Calculated properties

HfSe2, sheet; DFT (PBE); ionization energy 5.75 eV
GeS, sheet, +1.6% uniaxial strain in its plane, at right angles to a shortest lattice vector; HSE06@PBE; ionization energy 4.89 eV